{"formula": "InSe", "sg": "#160", "case": "(0001) in-plane biaxial strain of +1.5%, no out-of-plane cell relaxation", "xc": "PBE+D3(BJ)", "average nearest-neighbour interatomic distance [Å]": 2.672, "shortest Se nearest-neighbour distance [Å]": 2.672, "maximum first-shell Se–neighbour separation r_max [Å]": 2.672}
{"formula": "SrCeCuO4", "sg": "#107", "case": "under an applied pressure of 10 GPa", "xc": "PBE", "average volume per atom [Å³/atom]": 12.4}
{"formula": "SnHfO4", "sg": "#88", "xc": "PBEsol", "density [g/cm3]": 8.939, "average nearest-neighbour interatomic distance [Å]": 2.011, "cell parameter a [Å]": 5.059}
{"formula": "SbPbS2", "sg": "#194", "xc": "PET-OMAD-S (machine-learned potential)", "remark": "without LO-TO splitting", "highest-frequency Γ mode without LO–TO splitting [1/cm]": 321}